First-principles data

ωB97M-V//ωB97X-D3(BJ) run on gas-phase bond fission of CH2FCN yielding CH2FC + N, parent molecule: fluoroacetonitrile (remark: not checked against measurements) finished: dissociation energy at 0 K = 8.92 eV
PBE0-D3(BJ)//ωB97X-D3(BJ) run on gas-phase dissociation iPr-fmd → (CH3)2CHNCHNC(CH3)2 + H, parent molecule: the neutral radical of the N,N'-diisopropylformamidinato ligand (remark: not checked against measurements) finished: dissociation energy at 0 K = 1.48 eV
PBE0-D3(BJ)//ωB97X-D3(BJ) run on gas-phase dissociation BMe2Br → BMeBr + CH3 (remark: not checked against measurements) finished: dissociation energy at 0 K = 4.36 eV
ωB97M-V//ωB97X-D3(BJ) run on the gas-phase dissociation MoO(OH) → Mo(OH) + O (remark: not checked against measurements) finished: dissociation energy at 0 K = 6.50 eV
B2GP-PLYP-D3(BJ)//ωB97X-D3(BJ) run on gas-phase dissociation dmap → CH2NMe2 + MeCHO, parent molecule: 1-dimethylamino-2-propoxyl radical (remark: not checked against measurements) finished: dissociation energy at 0 K = -0.19 eV
PBE0-D3(BJ)//ωB97X-D3(BJ) run on gas-phase bond fission of SiCl2 yielding SiCl + Cl (remark: not checked against measurements) finished: dissociation energy at 0 K = 4.40 eV
PBE0-D3(BJ)//ωB97X-D3(BJ) run on gas-phase dissociation GeMe3(NEtMe) → GeMe2(NEtMe) + CH3 (remark: not checked against measurements) finished: dissociation energy at 0 K = 3.16 eV
ωB97M-V//ωB97X-D3(BJ) run on gas-phase bond fission of TiFCl3 yielding TiCl3 + F (remark: not checked against measurements) finished: dissociation energy at 0 K = 5.26 eV